Calculated properties

fcc Rh Σ9 (221)[1$\bar{1}$0] symmetrical tilt grain boundary with H impurity, most favorable segregation site, 1 solute per 0.87 nm² by r2SCAN meta-GGA -> d$_{min}$(H-Rh) at the H solute 1.86 Å, Bader charge of the H solute -0.09 e, volume of the Voronoi polyhedron around the H solute 10.1 Å³